Formula; Symmetry; Case; Method; Remark; Surface energy σ [J/m2]
Heusler MnFe2Al; -; (110) slab, 4.0-Å-thick slab; PET-OMat-S (machine-learned potential); not the ground state; 2.27
WMoGe2Si2; Amm2; (010) slab, 6.9-Å-thick slab; r2SCAN+SOC; doubtful: it includes the strain energy of another functional's geometry; 2.04
Ti5In2Bi; I4/mmm; (100) slab, 8.4-Å-thick slab; r2SCAN+rVV10; -; 1.58
GdGa2; P6/mmm; (11-20) slab, 6.3-Å-thick slab; HSE12s; doubtful: it includes the strain energy of another functional's geometry; 1.37
Ga3N2P; P31m; (10-10) slab, 5.1-Å-thick slab; PET-OMat-S (machine-learned potential); -; 0.76
PdFeOTe; P4/nmm; (101) slab, 7.0-Å-thick slab; BEEF-vdW; doubtful: it includes the strain energy of another functional's geometry; 0.62
Sr6Pt2Au; P-31m; (11-20) slab, 3.7-Å-thick slab; HISS; doubtful: it includes the strain energy of another functional's geometry; 0.61
Ti3FeIr2; P4/mmm; (110) slab, 8.2-Å-thick slab; PBEsol; -; 2.54